Crystal  Space group  Case  Theory  Distance from the Ru atom to its nearest neighbour, O (charge 0) [Å]  Displacement of the Ru atom from the lattice site (charge 0) [Å]  Distance from the Ru atom to its nearest neighbour, O (charge -1) [Å]  Displacement of the Ru atom from the lattice site (charge -1) [Å]  Distance from the Ru atom to its nearest neighbour, O (charge -2) [Å]  Displacement of the Ru atom from the lattice site (charge -2) [Å]
rhombohedral barium metatitanate  R3m, rhombohedral  ruthenium-on-titanium substitution  DD-RSH-CAM  1.86  0.16  2.03  0.29  2.14  0.16